Simulation summary

Within PBEsol, NiAs-type CrTe (P6$_3$/mmc) ([11$\bar{2}$0], [0001] shear strain component = +2.25%) is found to have a density of electronic states g(E) within roughly 0.2 eV on either side of the Fermi level of 0.572 states/eV per atom, an average electron speed at the Fermi level of 3.717 10⁵ m/s, a near-E$_F$ spin polarization of 41.25 % and a largest atomic spin magnetic moment of 3.667 Bohr magnetons. Measurements on unstrained CrTe (NiAs type, P63/mmc) find an ordered moment of 2.45 μB (for Cr).

Within PBEsol, Ge$_2$PbC$_3$ (P3m1) (under uniaxial strain of -0.75% in the [0001] direction) is found to have a density of electronic states g(E) within roughly 0.2 eV on either side of the Fermi level of 0.159 states/eV per atom, an E(ε) − E(0) of 0.780 meV atom⁻¹ and an axial stress under uniaxial loading (tensile positive) of -2.031 GPa.

Within PBE, Li$_2$AuSb (F$\bar{4}$3m) (+2.4% strain along the [111] axis, no transverse cell relaxation) is found to have a density of electronic states g(E) within roughly 0.2 eV on either side of the Fermi level of 0.089 states/eV per atom.

La2RuAlO6 (P4/mmm) was studied in LDA, where its density of electronic states g(E) within roughly 0.2 eV on either side of the Fermi level equals 0.352 states/eV per atom.

CdAg$_2$ (Fd$\bar{3}$m) was studied in revPBE, where its density of electronic states g(E) within roughly 0.2 eV on either side of the Fermi level equals 0.323 states/eV per atom.

Within PBEsol, TaNbMo$_3$ (Cm) (under uniaxial strain of -2% in the [010] direction) is found to have a density of electronic states g(E) within roughly 0.2 eV on either side of the Fermi level of 0.516 states/eV per atom, an E(ε) − E(0) of 7.333 meV atom⁻¹ and an axial stress under uniaxial loading (tensile positive) of -7.183 GPa.

Within LDA, CdSnSb$_2$ (R3m) (under uniaxial strain of +1.5% in the [1$\bar{1}$00] direction) is found to have a density of electronic states g(E) within roughly 0.2 eV on either side of the Fermi level of 0.213 states/eV per atom, an average electron speed at the Fermi level of 4.667 10⁵ m/s, an E(ε) − E(0) of 0.937 meV atom⁻¹ and an axial stress under uniaxial loading (tensile positive) of 0.574 GPa.

Within PBEsol, Ni$_2$InBi (Pmn2$_1$) (+3.6% strain along the [010] axis, no transverse cell relaxation) is found to have a density of electronic states g(E) within roughly 0.2 eV on either side of the Fermi level of 0.641 states/eV per atom, an E(ε) − E(0) of 8.048 meV atom⁻¹ and an axial stress under uniaxial loading (tensile positive) of 4.159 GPa.

TiMoN$_2$ (P4/mmm) (same cell size and shape as TiNbN$_2$) was studied in WC, where its density of electronic states g(E) within roughly 0.2 eV on either side of the Fermi level equals 0.621 states/eV per atom.

Within PBEsol, CoCuAl$_3$ (P3m1) ((11$\bar{2}$0) plane strained biaxially by -2%) is found to have a density of electronic states g(E) within roughly 0.2 eV on either side of the Fermi level of 0.274 states/eV per atom and a mean in-plane stress (negative in compression) of -6.404 GPa.

Within PBEsol, AuCu3-type ScIn3 (Pm-3m) (-2.4% uniaxial strain along [111]) is found to have a density of electronic states g(E) within roughly 0.2 eV on either side of the Fermi level of 0.499 states/eV per atom, an E(ε) − E(0) of 3.740 meV atom⁻¹ and an axial stress under uniaxial loading (tensile positive) of -2.101 GPa.

CeAuSn (P6$_3$mc) was studied in RPBE, where its density of electronic states g(E) within roughly 0.2 eV on either side of the Fermi level equals 2.378 states/eV per atom, its near-E$_F$ spin polarization equals 95.37 % and its largest atomic spin magnetic moment equals 0.777 Bohr magnetons.